Simulation summary

formula, system, theory, remark, result
reaction 23 Mo(s) + Mo(CH2CHCHCH2)3(g) → 12 Mo2C(s) + 9 H2(g), -, RPBE//rev-vdW-DF2, "this method missed its lab check, putting depositions too far uphill", electronic reaction energy -5.24 eV; reaction free energy with each gas at 1 bar (200 °C) -11.89 eV; reaction free energy with each gas at 1 bar (300 °C) -12.82 eV; reaction free energy with each gas at 1 bar (400 °C) -13.80 eV
short-circuited TiN(111)/wz-Al0.67Sc0.33N(0001)/TiN(111) heterostructure with each electrode terminated by its Ti plane, "8 cation planes thick, ordered alloy with zigzag chains of the rarer cation, rock-salt TiN strained to fit the film, abrupt single-domain model, with 2/3 N added for each outermost cation at its top interface, polarized away from the top interface, planes counted from the interface that the polarization points away from", r2SCAN+rVV10, not checked against measurements; the electrode is strained by up to 5.6%; an electrode reconstructed, out-of-plane polar cation-anion offset in cation plane 7 0.50 Å; out-of-plane polar cation-anion offset in cation plane 8 0.53 Å
free pair of neutral lithium and gold atoms, "lowest-energy electronic solution found, vs. two non-interacting atoms", scalar-relativistic PBE0, not checked against measurements, interaction energy (0.4 Å apart) 745.8 eV; interaction energy (0.45 Å apart) 534.9 eV; interaction energy (0.5 Å apart) 391.6 eV; interaction energy (0.6 Å apart) 221.7 eV; interaction energy (0.7 Å apart) 132.4 eV; interaction energy (0.8 Å apart) 81.56 eV
"hole-induced peroxide defect (self-trapped holes, net charge +2) in amorphous In-Ga-Zn oxide of atomic ratio In:Ga:Zn = 1:2:1", "localized within a few Å of a VBM O site, initially with d(O–Ga) = 1.88 Å and d(O–Zn) = 1.95, 2.00, 2.08 Å", HSE06 (relaxed in HSE06), "a learned potential made the glass; not checked against measurements, and a related check on crystals missed; one site in one model", transition level below conduction band (+2/0) 1.70 eV; transition level above valence band (+2/0) 1.04 eV